compound; space group; functional; remark; energy per atom referenced to the P-31c atomic arrangement [meV/atom]
lithium calcium hexafluoroaluminate (LiCaAlF6); P-31m, trigonal; r2SCAN+rVV10; doubtful: it includes the strain energy of another functional's geometry; 356.5